DFT results

K2AmF6 (Immm)
functional: r2SCAN meta-GGA
average volume per atom: 16.7 Å^3/atom

monoclinic MgCdGe2O6 (C2/c, no. 15)
functional: r2SCAN meta-GGA
Cd 4d orbital occupancy per atom: 9.9
Cd 4d-band center vs. VBM (occupied states): -6.06 eV
Ge 4s orbital occupancy per atom: 0.5
Ge 4s-band center vs. VBM (occupied states): -7.54 eV
Ge 4p orbital occupancy per atom: 1.0
Ge 4p-band center vs. VBM (occupied states): -4.37 eV

monoclinic C10H14CoN8O2 (C2/m, no. 12)
functional: r2SCAN+rVV10
m*h,b: 8.9 m0
hole effective mass along a: 24 m0

orthorhombic MgAg2Zn (Imm2, no. 44)
functional: r2SCAN meta-GGA
position of the reflectivity dip: 530 nm
dip reflectance: 70 %

tetragonal K2TaNbO6 (P4mm, no. 99)
functional: r2SCAN meta-GGA
binding energy per atom relative to free atoms (SOC included): 6.11 eV atom⁻¹

tetragonal Ca2ZrIr4Ge3 (P-4m2, no. 115)
functional: r2SCAN meta-GGA
bulk elastic modulus: 142 GPa

monoclinic Ba3CaMo2O9 (C2, no. 5)
functional: r2SCAN+U
slope of ln(magnetic moment) vs. ln(volume): 0.52
bulk modulus −V(∂P/∂V): 118 GPa

χ-WCo3
functional: r2SCAN meta-GGA
electric field gradient (EFG) Vzz at tungsten nuclei: -7.21 ×10²¹ V/m²
W-site field-gradient asymmetry parameter: 0.92
electric field gradient (EFG) Vzz at cobalt nuclei: 3.25 ×10²¹ V/m²
Co-site field-gradient asymmetry parameter: 0.69
modulus of the cobalt nuclear quadrupole coupling e²Qq/h: 33.0 MHz
frequency of the uppermost Co NQR line: 6.72 MHz

monoclinic CeInCl4 (C2/c, no. 15)
functional: r2SCAN+U
heat of formation: -2.09 eV atom⁻¹

SrAuBi2 (Cmcm)
functional: r2SCAN+rVV10
average atomic basin volume of strontium from Bader analysis: 21.3 Å3
average atomic basin volume of gold from Bader analysis: 30.0 Å3
average atomic basin volume of bismuth from Bader analysis: 34.7 Å3

CaSn2Se3 (P-3m1)
functional: r2SCAN+rVV10
Pugh's ratio B/G: 1.73
longitudinal sound velocity vL: 4.28 km s⁻¹
transverse elastic wave velocity vt: 2.45 km s⁻¹
mean acoustic wave velocity: 2.72 km s⁻¹
Debye temp.: 270 K
minimal lattice thermal conductivity (k_min): 0.57 W/(m K)

MoSe2 (P-6m2)
functional: r2SCAN+rVV10 shifted to the HSE06 gap
ordinary-ray index of refraction at a wavelength of 589 nm: 4.52
nc(589 nm): 3.06
experiment: MoSe2 (2H, P63/mmc): refractive index 4.22 (single crystal, in the basal plane, 77 K, long-wavelength limit, n-type), refractive index 3.26 (at 400 nm, Kramers-Kronig reflectivity)

orthorhombic ScZr2TiCo2 (Ibam, no. 72)
functional: r2SCAN meta-GGA
Im ε_inter at ħω = 3 eV: 23
Im ε_inter at ħω = 5 eV: 9.3

monoclinic Sr3Mg7Pd4 (C2/m, no. 12)
functional: r2SCAN meta-GGA
Im ε_inter at ħω = 0.5 eV: 101
Im ε_inter at ħω = 0.75 eV: 51
Im ε_inter at ħω = 1 eV: 36
Im ε_inter at ħω = 1.25 eV: 26
Im ε_inter at ħω = 1.5 eV: 18
Im ε_inter at ħω = 2 eV: 9.2

CaSc2O4 (Pnma)
functional: r2SCAN meta-GGA
G-modulus: 92.0 GPa
Young's modulus: 231 GPa
Poisson's coefficient ν: 0.26
ρ_calc: 3.92 g/cc
bulk modulus −V(∂P/∂V): 156 GPa
AU: 0.17
experiment: density 3.89 g/cm³

KHoZnSe3 (Cmcm)
functional: r2SCAN+rVV10
hole effective mass along a: 0.25 m0
m*h,b: 2.5 m0
c-axis hole effective mass: 2.7 m0